formula  symmetry  system  functional  remark  result
silicon-I  -  Ge-vacancy complex (GeSi–VSi), global-minimum configuration found for each charge state  DFT (r2SCAN)  the spin is unsure  relaxation volume in charge state -1 with the Fermi level at the valence band maximum -17.1 Å^3; relaxation volume of the defect with charge -1, electron chemical potential at the CBM -14.3 Å^3; minimum dE_f/dε over defect orientations for biaxial tensile strain in the (001) plane, q = -1, EF at the VBM 55 meV/%; (dE_f/dε_∥)_max over orientations, (001) biaxial strain, tension positive, q = -1, EF = E_VBM 283 meV/%; strain sensitivity of the defect formation energy under [110] uniaxial tensile stress, signed minimum over orientations (q = -1, Fermi level at VBM) 18 meV/%; upper limit over orientations of the formation energy vs. tensile strain slope, uniaxial stress along [110], charge -1, Fermi energy at the valence band edge 205 meV/%
MgO  Fm-3m  Sn on Mg's site, in its lowest form at each charge  hybrid DFT (HSE06)  not checked against measurements  relaxation volume in charge state +2 with the Fermi level at the valence band maximum 8.3 Å^3; relaxation volume of the defect with charge +2, electron chemical potential at the CBM 29.0 Å^3; slope of defect formation energy vs. (001) biaxial tensile strain, charge state +2, Fermi level at VBM -118 meV/%; slope of defect formation energy vs. tensile strain, uniaxial stress along [110], charge +2, Fermi level at the valence band edge -56 meV/%
m-zirconium dioxide  -  Si dopant on a Zr site (SiZr), global-minimum configuration found for each charge state  hybrid DFT (HSE06)  not checked against measurements  relaxation volume in charge state -1 with the Fermi level at the valence band maximum 3.4 Å^3; relaxation volume of the defect with charge -1, electron chemical potential at the CBM 4.0 Å^3
β-silicon nitride  -  P dopant on a N site (PN), global-minimum configuration found for each charge state  DFT (r2SCAN)  not checked against measurements  defect relaxation volume for q = 0 11.3 Å^3; strain derivative of the formation energy in charge state 0 under tensile biaxial strain in the (001) plane -254 meV/%; lowest slope of formation energy vs. tensile strain among defect orientations, uniaxial stress along [100], charge 0 -196 meV/%; strain derivative of the defect formation energy for uniaxial stress along [100] (tensile strain positive), charge state 0, maximum over defect orientations 74 meV/%
Zr2Si (dizirconium silicide)  I4/mcm  substitutional Cl (Cl_Zr) in the off-centre configuration  DFT (r2SCAN)  -  relaxation volume V_rel calculated with a supercell of 192 lattice sites 4.5 Å^3; shortest defect–Zr distance 2.50 Å; off-center displacement of the Cl defect atom 1.06 Å
wurtzite zinc(II) oxide  -  Li–vacancy complex (LiZn–VZn), ground-state configuration along the migration path  hybrid DFT (HSE06)  the pair may not be bound; a rival form or path lies close; not checked against measurements  relaxation volume in charge state -3 with the Fermi level at the valence band maximum 1.0 Å^3; relaxation volume of the defect with charge -3, electron chemical potential at the CBM -6.8 Å^3
diamond-cubic Ge  Fd-3m  P on Ge's site next to interstitial F, in its lowest form at each charge  DFT (r2SCAN)  -  defect relaxation volume for q = 0 3.5 Å^3; strain derivative of the formation energy in charge state 0 under tensile biaxial strain in the (001) plane -20 meV/%; lowest slope of formation energy vs. tensile strain among defect orientations, uniaxial stress along [110], charge 0 -13 meV/%; strain derivative of the defect formation energy for uniaxial stress along [110] (tensile strain positive), charge state 0, maximum over defect orientations -8 meV/%
tetragonal germania  -  Si–vacancy complex (SiGe–VGe), global-minimum configuration found for each charge state  hybrid DFT (HSE06)  not checked against measurements  relaxation volume in charge state -3 with the Fermi level at the valence band maximum 4.3 Å^3; relaxation volume of the defect with charge -3, electron chemical potential at the CBM -21.1 Å^3